DFT results

| compound | space group | method | result |
|---|---|---|---|
| rhombohedral OPSc2 | R-3m | DFT-r2SCAN | imaginary part of the interband dielectric function at 3 eV 6.7; imaginary part of the interband dielectric function at 5 eV 5.6 |
| rhombohedral NpRb3Te8Y3 | R-3m | r2SCAN+rVV10 | m_h (∥ ab) 0.80 m_0; m_h* along c 3.1 m_0 |
| cubic MgMn2Se4 | Fd-3m | DFT-r2SCAN | K_0 61 GPa |
| PuCo2Si2 | I4/mmm | DFT-r2SCAN | imaginary part of the interband dielectric function at 3 eV 10; imaginary part of the interband dielectric function at 5 eV 7.5 |